Calculated properties

- TiHf2SiGe [Pmc21]: DFT-HSE06 calculated band gap 0.00 eV
- V4MoPt5 [P4/mmm]: DFT-HSE06 calculated band gap 0.00 eV
- Al5Cu2Co2Ir [C2/m], (010) facet, 6.0 Å film: DFT-PBEsol calculated band gap 0.00 eV
- AuRa2O3 [Immm], (001) facet, 20.1 Å film: r2SCAN+SOC calculated band gap 0.00 eV